bare Ir(111) slab, surface Ir atom (bonded to 9 Ir, and to Cl and Al of the adsorbate; 0.1 Å above the adsorbate-free surface's top heavy atom) beside the adsorbed product of the step AlCl3 → AlCl2* + Cl*, θ = 0.98 nm⁻² / RPBE ΔSCF on r2SCAN+rVV10 geometries (remark: its lab check passed, but had no case like this; the product may have lower forms) / Fermi-referenced Ir 4f7/2 XPS binding energy calibrated to a single measured peak: 60.51 eV / ΔEB(Ir 4f7/2) relative to the substrate line: -0.30 eV